WGeSi in I4mm, (110) surface, 11.5 Å film
functional: DFT-PBEsol
surface energy: 2.26 J m⁻²

trilithium bismuthide in P6$_{3}$/mmc, hexagonal, neutral Bi vacancy, 24-atom cell, Li-rich
functional: SevenNet-0+D3(BJ) (machine-learned potential)
defect formation energy: 0.37 eV

ScInAlN3 in Cm
functional: DFT-PBEsol
cell volume per atom: 13.2 Å^3/atom

CdZnO2 in P3m1
functional: SCAN
calculated E$_{LUMO}$ − E$_{HOMO}$: 0.000 eV

zinc-blende AlAs in F-43m, (110) surface, 6.1 Å film
functional: DFT-r2SCAN
VBM depth below vacuum: 5.60 eV
measured: AlAs (F-43m): ionisation energy 6 eV

Bi4TeSe in P-3m1, Br substituting for Te, 16.7% Br
functional: DFT-PBEsol
remark: doubtful
electronic DOS in a window of about ±0.4 eV centered on the Fermi energy: 0.425 states/eV per atom

hafnium zirconium oxide (HfZr$_{2}$O$_{6}$) in C2, monoclinic
functional: DFT-PBEsol
effective mass of electrons: 0.63 m_e

GeSi$_{2}$N$_{4}$ in Pm, monoclinic, O dopant on a N site (site 4 of 8), 1 in 16
functional: PBE+D3(BJ)
remark: doubtful: it includes the strain energy of another functional's geometry
substitutional energy: 1.11 eV

indium gallium oxide (InGaO$_{3}$) in R3c, rhombohedral
functional: HSE06@PBE
calculated band-gap energy: 3.32 eV
measured: InGaO3 (β-Ga2O3 type, C2/m): band gap 3.3 eV (approximate)

cubic aluminium antimonide
functional: GW (G₀W₀@PBE)
calculated band-gap energy: 1.64 eV
measured: band gap 1.62 eV (cubic, 298 K)

ordered In$_{0.5}$Al$_{0.5}$GaO$_{3}$ in R3, rhombohedral
functional: DFT-PBE
effective mass of electrons: 0.24 m_e

strontium bismuth antimonide (Sr$_{4}$BiSb) in I4mm, tetragonal, (100) facet, 7.5 Å film
functional: vdW-DF-cx
remark: doubtful: it includes the strain energy of another functional's geometry
surface energy: 0.77 J m⁻²